{"compound": "Pt2Te3(0001) (R-3m)/Bi4Si3O12(110) (I-43d)", "method": "r2SCAN+rVV10", "shortest interatomic distance across the interface [Å]": 2.30, "interface dipole potential [eV]": 0.49}
{"compound": "IrSi/ZnS(001) metal-semiconductor junction", "method": "r2SCAN", "interfacial energy [J/m2]": 1.86}
{"compound": "film of Te2O5(100) (P21) on La2O2Te(101) (I4/mmm)", "method": "r2SCAN+rVV10 with HSE06 band edges", "valence-band offset (Te2O5 minus La2O2Te) [eV]": -1.88, "conduction-band offset (Te2O5 minus La2O2Te) [eV]": -1.16}
{"compound": "Ge0.84375Si0.15625/Ge0.96875Si0.03125 on a (001) Ge0.84375Si0.15625 substrate", "method": "HSE06 with spin–orbit coupling", "conduction-band offset (Ge0.96875Si0.03125 minus Ge0.84375Si0.15625) [eV]": -0.032, "valence-band offset (Ge0.84375Si0.15625 minus Ge0.96875Si0.03125) [eV]": -0.128, "theoretical E_g(Ge0.84375Si0.15625) [eV]": 0.903, "theoretical E_g(Ge0.96875Si0.03125) [eV]": 0.743}
{"compound": "FeAl3Si2(001) (Pbcn)/YB6(110) (Pm-3m)", "method": "r2SCAN+rVV10", "work of separation (WoS) [J/m2]": 2.75, "shortest interatomic distance across the interface [Å]": 1.95, "CPD [eV]": -1.29}
{"compound": "hydrogen in an interstitial site at the 4H-SiC(0001)/TiN(111) interface", "system": "3.05×10¹⁴ atoms/cm²", "method": "r2SCAN", "remark": "the contact is strongly strained; an idealized interface; this method failed its lab check on Si and Ge", "site energy of the impurity at an interstitial position inside 4H-SiC, measured from the main interface site [eV]": 1.99, "interfacial interstitial energy relative to the main interface site [eV]": 0.00, "interstitial energy in the TiN interior with respect to the main interface site [eV]": 1.12}
{"compound": "I41/amd GdVO4(100) on P63/mmc MoTe2(0001)", "method": "r2SCAN+rVV10 with HSE06 band edges", "remark": "4f levels left out", "valence-band offset (GdVO4 minus MoTe2) [eV]": -3.45, "conduction-band offset (GdVO4 minus MoTe2) [eV]": -0.20}
{"compound": "a-SiO2/largely crystalline HfO2 with a dipole layer of mixed oxide, 50% Cs plus 50% Nb", "method": "r2SCAN with HSE06's opening", "remark": "a learned potential made the glass", "theoretical slab band-gap energy [eV]": 4.120}